Calculated properties

[PBE] Tm3GeO in Pm-3m: crystal density = 10.15 g/cm3, signed distance to the hull of all other phases (positive above) = 300 meV/atom, density of states at the Fermi energy = 0.91 per eV per atom
[r2SCAN] K2OsI6 in P21/c: crystal density = 4.79 g/cm3, signed distance to the hull of all other phases (positive above) = 52 meV/atom, E_coh per atom = 2.65 eV/atom
[r2SCAN] Hf2Au2In in P42/mnm, No. 136: crystal density = 14.46 g/cm3, signed distance to the hull of all other phases (positive above) = 23 meV/atom, E_coh per atom = 4.91 eV/atom, density of states at the Fermi energy = 0.37 per eV per atom
[r2SCAN+U] Ni2O3 in R-3c, No. 167: crystal density = 5.71 g/cm3; vs expt.: Ni2O3 (phase not stated): density 4.83 g/cm³
[PBE] K2HfP2 in Ibam, No. 72: crystal density = 3.30 g/cm3, signed distance to the hull of all other phases (positive above) = 6 meV/atom, E_coh per atom = 3.73 eV/atom
[r2SCAN+U] K2Mn3F12 in R-3m: crystal density = 3.23 g/cm3, signed distance to the hull of all other phases (positive above) = 27 meV/atom
[r2SCAN] CaSiF6 in Fm-3m: crystal density = 2.49 g/cm3, signed distance to the hull of all other phases (positive above) = 5 meV/atom, E_coh per atom = 5.24 eV/atom; vs expt.: CaSiF6 (phase not stated): density 2.66 g/cm³ (291 K)
[r2SCAN] CsMnF4 in Pbam, No. 55: crystal density = 4.37 g/cm3, signed distance to the hull of all other phases (positive above) = -5 meV/atom, E_coh per atom = 4.25 eV/atom
[r2SCAN] defect chalcopyrite HgGa2Te4 in I-4, No. 82: crystal density = 6.17 g/cm3, signed distance to the hull of all other phases (positive above) = -22 meV/atom, E_coh per atom = 2.55 eV/atom; vs expt.: density 6.42 g/cm³ (tetragonal defect chalcopyrite type, directly measured density)
[r2SCAN+rVV10] LaAsSe in P21/m, No. 11: crystal density = 6.30 g/cm3, E_coh per atom = 5.14 eV/atom
[PBE] η-Ta2N3 in Pnma, No. 62: crystal density = 13.30 g/cm3, E_coh per atom = 7.44 eV/atom, density of states at the Fermi energy = 0.30 per eV per atom
[PBE] SrCl3 in R-3m, No. 166: crystal density = 3.22 g/cm3, signed distance to the hull of all other phases (positive above) = 349 meV/atom, E_coh per atom = 3.03 eV/atom, density of states at the Fermi energy = 0.42 per eV per atom
[r2SCAN] AgNiF3 in R-3c, No. 167: crystal density = 6.16 g/cm3, signed distance to the hull of all other phases (positive above) = -8 meV/atom, E_coh per atom = 3.86 eV/atom
[r2SCAN] Li2Hg2O3 in Fmm2, No. 42, spin polarisation off: crystal density = 7.37 g/cm3, E_coh per atom = 2.93 eV/atom
[r2SCAN+rVV10] Na2GaAlTe4 in I-42m, No. 121: crystal density = 4.76 g/cm3, signed distance to the hull of all other phases (positive above) = 2 meV/atom, E_coh per atom = 3.14 eV/atom
[r2SCAN] SrHf2O4F2 in C2/c, No. 15: crystal density = 7.95 g/cm3, signed distance to the hull of all other phases (positive above) = 84 meV/atom, E_coh per atom = 6.93 eV/atom
[r2SCAN+D4] C3PN3 in R3c, No. 161: crystal density = 1.38 g/cm3, signed distance to the hull of all other phases (positive above) = 838 meV/atom
[r2SCAN] PdAuSn8 in C222: crystal density = 8.39 g/cm3, signed distance to the hull of all other phases (positive above) = 69 meV/atom, E_coh per atom = 3.42 eV/atom, density of states at the Fermi energy = 0.36 per eV per atom
[r2SCAN] Sc2In3Pb3 in P-4m2, No. 115: crystal density = 8.73 g/cm3, E_coh per atom = 3.20 eV/atom, density of states at the Fermi energy = 0.53 per eV per atom
[r2SCAN] GdAu2 in Pnma, No. 62: crystal density = 13.96 g/cm3, signed distance to the hull of all other phases (positive above) = 78 meV/atom, E_coh per atom = 4.40 eV/atom, density of states at the Fermi energy = 0.55 per eV per atom
[r2SCAN] Ag2BeSiO4 in I-4: crystal density = 5.92 g/cm3, signed distance to the hull of all other phases (positive above) = 9 meV/atom, E_coh per atom = 5.13 eV/atom
[r2SCAN] NiMn2FeO6 in R3: crystal density = 5.53 g/cm3, signed distance to the hull of all other phases (positive above) = 19 meV/atom, E_coh per atom = 5.08 eV/atom
[r2SCAN+U] Cr2SbO6 in P42/mnm, No. 136: crystal density = 5.75 g/cm3, signed distance to the hull of all other phases (positive above) = 8 meV/atom, density of states at the Fermi energy = 0.25 per eV per atom
[r2SCAN+rVV10] Cs2AgAsCl6 in Amm2, No. 38: crystal density = 3.78 g/cm3, E_coh per atom = 3.02 eV/atom, density of states at the Fermi energy = 0.144 per eV per atom